formula & space group & functional & result \\
\hline
RhPdPtSb (rhodium palladium platinum antimonide) & P4/nmm & r2SCAN & electronic DOS at the Fermi energy 0.36 per eV per atom \\
Ag & R-3m & r2SCAN & C_abs/V of a small sphere in water (400–700 nm) 56 μm²/μm³; C_abs/V of a small sphere in water (700–1350 nm) 0.71 μm²/μm³ \\